polar o-phase ZrO₂ (Pca2_1) doped with Sr on 3.12% of cation sites, with 1.56% of the O sites vacant for charge compensation and a further 1.56% vacant uncompensated, cell and ions relaxed to zero stress, single Zr₃₁SrO₆₂ SQS cell, single-domain state, 1 along the long axis, 3 along P measured from the fluorite phase; HSE06 (remark: not checked against measurements); elastic modulus C44: 84 GPa; elastic modulus C55: 74 GPa; elastic modulus C66: 106 GPa
polar orthorhombic (Pca21) Hf0.5Zr0.5O2 with Al on 9.38% of the cation sites and V on 9.38% of the cation sites, stress-free, one quasi-random Hf13Zr13Al3V3O64 cell, single domain, axis 1 the long one and 3 along the polarization as counted from fluorite; PBEsol (remark: not checked against measurements); elastic modulus C44: 65 GPa; elastic modulus C55: 49 GPa; elastic modulus C66: 69 GPa